Simulation summary

Compound	Case	Method	Remark	Result
Cl-capped Si(111) with Cl bonded 1:1 to the top-layer Si atoms	F atom (bonded to Si of the surface; F-surface Si 1.60 Å) of reacted ClF3 (split into Cl (on Si), 2 × F (on Si) and Cl2FSi (with Cl2Si from the slab, with no bond to the surface)), adsorption density 0.87 nm⁻²	r2SCAN+rVV10	other products may be lower	height along the surface normal, measured from the adsorbate-free slab's topmost heavy atom -0.5 angstrom
bare Mo(110)	surface Mo atom (bonded to 10 Mo, and to C and Al of the adsorbate; 0.1 Å above the adsorbate-free surface's top heavy atom) beside intact adsorbed AlHMe2, coverage 0.89 per nm²	r2SCAN+rVV10	partly dissociated, with a bond stretched by over 18%; at best metastable, as a reacted form is lower	shortest Mo–Mo bond length 2.68 angstrom; length of the longest molybdenum–molybdenum bond 3.25 angstrom; substrate–adsorbate bond distance d(Mo–C) 2.33 angstrom; substrate–adsorbate bond distance d(Mo–Al) 2.66 angstrom
a-InGaO (In:Ga = 3:1)	O atom (bonded to 2 In and 1 Ga; to 3 In and 1 Ga without the defect; 3.50 Å from the defect) at interstitial H (charge +1; as a hydroxyl; nearest metals Ga at 2.5 Å, In at 2.5 Å, Ga at 2.7 Å, In at 2.7 Å and Ga at 3.0 Å)	LAK on r2SCAN geometries	such values missed their lab check; a learned potential made the glass; includes a lasting rearrangement of the glass	electric quadrupole coupling constant C_Q of the O-17 nucleus 4.38 MHz
bare monoclinic HfO2(-111)	etch step *OH + *OH → *O + H2O(g) (H2O forming from OH and a neighbouring OH; once the site has reacted with 2 HF), 1.31 nm² cell	HSE06-D3(BJ)//r2SCAN+rVV10	not checked against measurements; a better way to the gas may need less; other bonds change too; the reference surface relaxed to a lower form	reaction energy of the product desorption step 1.82 eV